Computed values

Compound  Space group  Functional  Remark  net magnetic moment μ [Bohr magnetons per atom]
Pb2InCl5  Amm2, no. 38  HSEsol  -  0.00
CsCr5Te2Se6  C2/m, no. 12  PBE  -  0.00
KNaTa2O6  Fm-3m, no. 225  r2SCANh  -  0.00
U2ScSb3As2  I4/mmm  r2SCAN+rVV10  -  0.00
bismuth trioxide  Cmc21, no. 36  PBE  -  0.00
Hg2CdO3  Ama2, no. 40  r2SCAN+rVV10  -  0.00
TiFeAs  P4/nmm, no. 129  r2SCAN+rVV10  -  0.00
NaAcSe2  P-3m1, no. 164  r2SCAN+rVV10  -  0.00
Ba2EuNiTa2O9  I4/mmm  r2SCAN+U  the magnetic order is undecided  0.00
Cs4Ge3Br12  R-3m, no. 166  r2SCAN+rVV10  -  0.00
CaRu3As2  P6/mmm, no. 191  r2SCAN+rVV10  the magnetic order is undecided  0.20
Li3Mg4Hf9Cd2  R3, no. 146  r2SCAN  -  0.00
lithium zinc orthogermanate  Pc, no. 7  r2SCAN  -  0.00
PbBe4O5  P-421m, no. 113  r2SCAN+rVV10  -  0.00
Zn3TaO3F5  Pmm2  r2SCAN  -  0.00
HeCuF3  R-3c, no. 167  r2SCAN  -  0.00
MnFeO3  P1, no. 1  r2SCAN  -  0.00
RbKO2  Pmmn  r2SCAN  -  0.00
Tl2LuYTe4  I-42m, no. 121  r2SCAN+rVV10  -  0.00
Mn(CN)2  P-43m, no. 215  r2SCAN  -  0.00
NiFeN  P4/mmm, no. 123  PBE  -  0.00
matlockite-type BaClF  P4/nmm  PBE0  -  0.00
TiNiGe  P63mc, no. 186  r2SCAN  -  0.00
BaPbVI6  R3, no. 146  PBE  -  0.33